TaAgO3 (R-3c, #167), Cl_O center, atomic chemical potentials pinned by the products of host decomposition by r²SCAN with HSE06 band edges (remark: further charges may be stable) → E_form (EF at midgap) 3.00 eV
ordered Hg0.75Zn0.25S (P-43m, #215), v_S center, in the growth environment that most promotes this defect by r²SCAN+rVV10 with HSE06 band edges → E_form (EF at midgap) 0.74 eV